Task: estimate the HSE06 ΔSCF on r2SCAN+rVV10 geometries result for a Ga atom (bonded to 3 I, and to O of the surface) of intact adsorbed GaI3 on (101)-oriented α-cristobalite SiO2 with a single-silanol surface concentration of 4.9 × 10¹⁴ cm⁻² (coverage 0.61 per nm²) (remark: not checked against measurements).
Answer: Ga 2p3/2 binding energy shift relative to Ga bonded to 3 I in gas-phase GaI3 -1.01 eV

Q: What does PBEsol ΔSCF on r2SCAN+rVV10 geometries give for a surface Ga atom (bonded to 3 As, and to F of the adsorbate; 0.3 Å below the adsorbate-free surface's top heavy atom) beside the adsorbed product of the step WF6 → WF5* + F* on bare GaAs(110) (coverage 0.74 per nm²) (remark: its lab check passed, but had no case like this; the product may have lower forms; less sure, as electrons probably drifted into a level that the hole pulls down)?
A: The Ga 2p3/2 CLS relative to the substrate component is -0.02 eV.